At the r2SCAN+rVV10 level, the reaction N-H* + Mo(cht)(CO)3 → N-Mo(CO)3(cht·H)* (Mo(cht)(CO)3 = tricarbonyl(cycloheptatriene)molybdenum) on AlN(0001) with θ(NH₂) = 0.75 and θ(NH₃) = 0.25 per top-layer Al atom (surface cell area 1.00 nm²) (remark: the polar slab has an unscreened field) shows a q_B(reacting N, TS) from Bader charge analysis of -1.48 e, a q_B(reacting H, TS) from Bader charge analysis of 0.25 e, a q_B(reacting Mo, TS) from Bader charge analysis of 1.41 e and a q_B(reacting C, TS) from Bader charge analysis of -0.11 e.
According to r2SCAN+rVV10, the reaction N-H* + Hf(OtBu)4 → N-Hf(OtBu)3* + tBuOH (Hf(OtBu)4 = tetrakis(tert-butoxo)hafnium) at a full inhibitor layer of acetylacetone (enol) (bound by Hacac + NH2* → C5H7O2* + NH3; 3.4 per nm²), less one molecule per cell, on a-Si₃N₄ surface bearing 4.3 NH₂ groups and 4.3 NH groups per nm² (surface cell area 1.16 nm²) (remark: one patch of a glass that a learned potential made; the slab has a lower form) has a q_B(reacting N, TS) from Bader charge analysis of -1.81 e, a q_B(reacting H, TS) from Bader charge analysis of 0.59 e, a q_B(reacting Hf, TS) from Bader charge analysis of 2.65 e and a q_B(reacting O, TS) from Bader charge analysis of -1.22 e.
At the r2SCAN+rVV10 level, the reaction Mo(NMe2)4 → Mo(NMe2)3* + NMe2* (Mo(NMe2)4 = tetrakis(dimethylamido)molybdenum) at a full inhibitor layer of bis(dimethylamino)dimethylsilane (bound by SiMe2(NMe2)2 → SiC6H17N2* + ½ H2; 2.0 per nm²) on bare molybdenum(110) (surface cell area 1.54 nm²) (remark: an unconfirmed saddle; its electronic state is in doubt; the inhibitors move aside, over an unknown barrier) shows a q_B(reacting N, TS) from Bader charge analysis of -1.15 e.
At the r2SCAN+rVV10 level, the reaction Mg(C5H5)2(g) → MgC5H5* + C5H5* (dissociative adsorption; MgC5H5 goes to the Ga atom and C5H5 to the N atom) at two top atoms that surface each other across a trough (bare Ga and bare N) on clean (112̄0)-oriented GaN surface (1.14 nm² supercell) (remark: crowded by its periodic images; the saddle covers only a later part of the step) shows a net charge of the reacting N atom from Bader analysis of the transition state of -1.39 e, a net charge of the reacting Ga atom from Bader analysis of the transition state of 1.53 e and a net charge of the reacting Mg atom from Bader analysis of the transition state of 1.70 e.
At the r2SCAN+rVV10 level, the etch step *Ti + *NH2 + HF(g) → *Ti-F + NH3(g) (HF turning NH2 into NH3; once the site has reacted with 1 HF) on TiN(111), with a full layer of NH in the places of the next N (0.93 nm² supercell) shows a Bader charge of the reacting N atom in the activated complex of -1.44 e, a Bader charge of the reacting F atom in the activated complex of -0.78 e and a Bader charge of the reacting H atom in the activated complex of 0.69 e.